PET-OMat-S (machine-learned potential) gives a zirconium substitutional on hafnium (ZrHf) (site 2 of 2) in Hf3TaRu4 (space group No. 123) (1 of 12 replaced) a substitution energy of 0.3 eV.

r2SCAN gives Cd2Cu3Ga (space group P63/mmc) an energy of formation of -0.1 eV per atom.

WC predicts that a platinum substitutional on nickel (PtNi) (next to 3 Sb) in La2Ni2SbP (space group No. 187) (1 of 8 replaced) (remark: doubtful: it includes the strain energy of another functional's geometry) has a substitution energy of -0.5 eV.

DD-r2SCANH gives ICl (space group No. 63) a theoretical widest gap near the Fermi level of 3.135 eV and a theoretical gap between filled and empty levels of 3.135 eV.

HSE06 predicts that LuMn4Al8 (space group No. 12) has a density of states within about 0.4 eV of the Fermi level of 0.309 states/eV per atom.

LDA gives a sheet of MgSn7O8 (space group Amm2) (2 layers) (remark: doubtful) an ionization potential of 4.5 eV.

HSE06 predicts that CsAuClF2 (100) (space group No. 12) (t_film = 9.4 Å) has an electron affinity of 3.9 eV.

MS-PBEl predicts that Ru4Ni3 (space group No. 12) (remark: doubtful: it includes the strain energy of another functional's geometry) has an energy of formation of 0.1 eV per atom.